Simulation summary

Crystal, Case, Functional, d(As–In) at the TS (bond formed) [angstrom], d(H–P) at the TS (bond formed) [angstrom], "R(As-H) in the transition-state geometry, bond broken [angstrom]", Lower bound on the imaginary frequency of the transition state [cm^-1]
(111)A-oriented InP with a clean 2×2 surface, "reaction AsH3(g) → AsH2* + H* (dissociative adsorption; AsH2 goes to the In atom and H to the P atom) at two bonded surface atoms (bare In and bare P), 1.80 nm² surface cell", r2SCAN+rVV10, 2.76, 1.72, 1.81, 801